crystal  symmetry  theory  result  experimental value
Hf2NbSb2  P4/nmm  r2SCAN  density 10.58 g/cm³; cohesive energy 5.34 eV/atom; states at Fermi level 0.307 per eV per atom  -
Fe6GeSi  P-6m2, hexagonal  r2SCAN  density 7.65 g/cm³; energy above competing phases 55 meV/atom; cohesive energy 4.66 eV/atom; states at Fermi level 0.57 per eV per atom  -
HfPbB  P-3m1, trigonal  revTPSS  density 12.47 g/cm³; states at Fermi level 0.47 per eV per atom  -
Cs2Cu3O2Br  P-3m1, trigonal  r2SCAN+rVV10  density 4.34 g/cm³; energy above competing phases 27 meV/atom; cohesive energy 3.74 eV/atom  -
NiTh(BO3)2  R-3, rhombohedral  r2SCAN+U  density 6.16 g/cm³; energy above competing phases 34 meV/atom  -
MgIrSn  F-43m, cubic  r2SCAN  density 9.18 g/cm³; energy above competing phases 11 meV/atom; cohesive energy 4.43 eV/atom; states at Fermi level 0.49 per eV per atom  -
LiZn6RuMo16O56  P1, triclinic  r2SCAN  density 3.37 g/cm³; energy above competing phases 71 meV/atom; cohesive energy 5.27 eV/atom  -
Bi2O3  P21/m, monoclinic  r2SCAN+D4  density 9.31 g/cm³  Bi2O3 (α (bismite), P21/c): density = 9.371 g/cm³ (298 K, X-ray density)